Simulation summary

bond-breaking step CO<sub>2</sub>* → CO* + O* on carbon-precovered molybdenum (110), 5.3 C nm⁻², A = 1.12 nm² | harmonic transition-state theory on r2SCAN+rVV10//rev-vdW-DF2 (remark: the same calculation in rev-vdW-DF2 missed its lab check on clean surfaces' barriers; the surface itself rearranges; the layer has a lower arrangement that the search missed) | log10 k<sub>fwd</sub> (s⁻¹) at 200 °C: 7.0 | log10 k<sub>fwd</sub> (s⁻¹) at 300 °C: 8.2 | log10 k<sub>fwd</sub> (s⁻¹) at 400 °C: 8.9
the reaction CHCC* → CHC* + C* on Ru(10-11) | harmonic transition-state theory on rev-vdW-DF2 (remark: this method missed its lab check on barriers) | log10 k<sub>fwd</sub> (s⁻¹) at 200 °C: 3.7 | log10 k<sub>fwd</sub> (s⁻¹) at 300 °C: 5.3 | log10 k<sub>fwd</sub> (s⁻¹) at 400 °C: 6.5 | log10 of the reverse reaction rate per site in s⁻¹ at unit coverages and 300 °C: -2.5
the reaction Ir(acac)* → Ir* + acac* on Ir(111), acac: acetylacetonate | harmonic transition-state theory on r2SCAN+rVV10//rev-vdW-DF2 (remark: the same calculation in rev-vdW-DF2 missed its lab check on barriers) | log10 k<sub>fwd</sub> (s⁻¹) at 200 °C: -0.1 | log10 k<sub>fwd</sub> (s⁻¹) at 300 °C: 2.3 | log10 k<sub>fwd</sub> (s⁻¹) at 400 °C: 4.0 | log10 of the reverse reaction rate per site in s⁻¹ at unit coverages and 300 °C: 7.6
dissociation of cyclo[CH<sub>2</sub>CH<sub>2</sub>CHCHCH]* into CpH* and H* on the Rh(211) surface | harmonic transition-state theory on RPBE//rev-vdW-DF2 | log10 k<sub>fwd</sub> (s⁻¹) at 200 °C: 9.5 | log10 k<sub>fwd</sub> (s⁻¹) at 300 °C: 10.0 | log10 k<sub>fwd</sub> (s⁻¹) at 400 °C: 10.3 | log10 of the reverse reaction rate per site in s⁻¹ at unit coverages and 300 °C: 6.9